First-principles data

gallium arsenide, O-for-As substitution complexed with interstitial H (O_As–H_i), q = +1, S = 1/2, approximate Cs symmetry
functional: PBEsol on HSE06 geometries
remark: this charge is never the stable one
total spin population on the As atoms: 0.29 electrons
total spin population on the Ga atoms: 0.46 electrons
total spin population on the H atoms: 0.20 electrons
total spin population on the O atoms: 0.05 electrons